Simulation summary

We ran r²SCAN+SOC on LaPdZnGe$_2$ (space group I$\bar{4}$m2, #119) and found that its DOS near E$_F$ (about ±0.2 eV) is 0.243 states/eV per atom.
We ran SOGGA11 on Nb$_2$Mo$_4$IrGa (space group Pm, #6) and found that its average volume per atom is 15.8 Å3/atom.
When CuAlTe2 (space group Pm) (at 0.5 GPa) is calculated with DFT (LDA) (remark: without LO-TO splitting), the maximum zone-center phonon frequency (no LO-TO splitting) is 357 cm^-1.
When Rb2Cd2SnTe4 (space group C2/m) is calculated with DFT-r2SCAN (remark: without LO-TO splitting), the maximum zone-center phonon frequency (no LO-TO splitting) is 162 cm^-1.
When KAgZn$_3$O$_4$ (space group Cm, #8) (+2.4% biaxial strain parallel to (010), zero out-of-plane strain) is calculated with DD-r²SCANH, the computed min. direct gap is 2.279 eV.
When WInO$_4$ (space group Cmmm, #65) (+1% isotropic strain within the (001) plane) is calculated with PET-MAD-S 1.6 (machine-learned potential), the minimum optical phonon frequency ω$_{min}$ at the Γ point (imaginary modes negative) is 117.3 cm^-1.
When CaLaS$_2$ (space group R$\bar{3}$m, #166) is calculated with SCAN, the DOS near E$_F$ (about ±0.2 eV) is 0.387 states/eV per atom and the average Fermi velocity is 5.621 10⁵ m/s.
We ran DFT-HSE06 on Ti$_4$CN$_3$ (space group Cmmm, #65) and found that its DOS near E$_F$ (about ±0.2 eV) is 0.247 states/eV per atom.
When MgZrZn (space group P4/nmm, #129) (+2.4% isotropic strain within the (001) plane) is calculated with DFT-PBEsol, the average volume per atom is 19.3 Å3/atom.
When NbSbP2O10 (space group P4mm) (+1.6% (001) biaxial strain, out-of-plane dimension fixed) is calculated with DFT-HSE06, the computed energy gap is 2.87 eV.
We ran MACE-MPA-0 (machine-learned potential) on NiPdAu$_2$In$_8$ (space group I4/mmm, #139) and found that its C44 is 24.82 GPa, its Poisson's ratio (Voigt–Reuss–Hill average) is 0.334, its isotropic aggregate V$_P$ is 3.215 km/s, its shear sound speed (polycrystalline) is 1.604 km/s and its Θ$_D$ (elastic) is 188.3 K.
When SrHfAu$_2$ (space group P4/mmm, #123) (lattice fixed to that of SrHfPd$_2$) is calculated with DFT-PBEsol (remark: doubtful), the average Fermi velocity is 3.827 10⁵ m/s.
We ran DFT-r2SCAN on B19 TiPt (space group Pmma) (+4.5% uniaxial strain along [001]) and found that its DOS near E$_F$ (about ±0.2 eV) is 0.860 states/eV per atom, its average Fermi velocity is 3.656 10⁵ m/s, its strain energy is 22.67 meV/atom and its σ$_{uniaxial}$ (tensile > 0) is 9.791 GPa.
We ran DFT-HSE06 on PdTeO$_3$ (space group P2$_1$/m, #11) and found that its computed energy gap is 2.05 eV.
When K$_2$Ag$_2$TiS$_4$ (space group C222, #21) is calculated with HSE12s+SOC, the average volume per atom is 26.1 Å3/atom.
When SrAg$_2$GaGe (space group Imm2, #44) is calculated with DFT-PBEsol, the B$_0$ is 67 GPa.
We ran GFN1-xTB (tight binding) on GeSi$_9$ (space group I$\bar{4}$, #82) and found that its average volume per atom is 22.2 Å3/atom.
We ran rVV10 on Cd$_2$MnI$_6$ (space group P$\bar{3}$1m, #162) and found that its average volume per atom is 35.6 Å3/atom.
We ran DFT (LDA) on PbS2 (space group Pnnm) and found that its average volume per atom is 26.3 Å3/atom.
We ran DFT-HSE06 on potassium niobium oxide (space group R$\bar{3}$, #148) and found that its computed energy gap is 5.51 eV.
When ScSbSeTe$_2$ (space group C2/m, #12) is calculated with DFT (LDA), the computed min. direct gap is 0.811 eV.
We ran PET-OMat-S (machine-learned potential) on Si$_3$Ge$_2$Sn (space group Imm2, #44) (remark: without LO-TO splitting) and found that its maximum zone-center phonon frequency (no LO-TO splitting) is 440 cm^-1.
We ran rSCAN on thallous selenide (space group P$\bar{3}$m1, #164) (lattice fixed to that of In$_2$Se) and found that its DOS near E$_F$ (about ±0.2 eV) is 0.158 states/eV per atom.
When ScZrGa$_4$ (space group F$\bar{4}$3m, #216) is calculated with DFT-PBEsol (remark: doubtful: two programs disagree under PBEsol), the bulk resistivity at room temperature is 27.6 μΩ-cm.
We ran DD-PBE0+SOC on thallous fluoride (space group P4/nmm, #129) (external pressure of 1.5 GPa) and found that its computed min. direct gap is 3.974 eV.
We ran DFT-PBEsol on Ba$_4$Au (space group Pm$\bar{3}$m, #221) and found that its ΔH$_f$ is -0.29 eV atom⁻¹.
When ZrTa$_2$C$_3$ (space group Immm, #71) is calculated with DFT-r2SCAN, the DOS near E$_F$ (about ±0.2 eV) is 0.276 states/eV per atom.
When LaInF$_6$ (space group Fm$\bar{3}$m, #225) (+2% isotropic strain within the (001) plane) is calculated with PET-MAD-S 1.6 (machine-learned potential), the minimum optical phonon frequency ω$_{min}$ at the Γ point (imaginary modes negative) is 31.22 cm^-1.
We ran PET-OMAD-S (machine-learned potential) on pyrite-type ruthenium disulphide (external pressure of 3 GPa) (remark: without LO-TO splitting) and found that its maximum zone-center phonon frequency (no LO-TO splitting) is 432 cm^-1.
When magnesium orthogermanate (space group I$\bar{4}$2m, #121) is calculated with GW (G0W0 from HSE06), the computed energy gap is 6.81 eV. When Mg2GeO4 (spinel, Fd-3m) is measured, the optical gap is 5.1 eV (film, spectroscopic ellipsometry).
When Bi$_2$Ir (space group Fm$\bar{3}$m, #225) is calculated with DFT-PBEsol, the average volume per atom is 24.6 Å3/atom.
We ran DFT-HSE06 on Cs2MnF5 (space group P4/mmm) and found that its magnetic moment per atom is 0.00 μB/atom.